Task: estimate the SevenNet-0 (machine-learned potential) result for trigonal ordered Mg0.5Zn0.5O (P3m1).
Answer: bulk modulus 124 GPa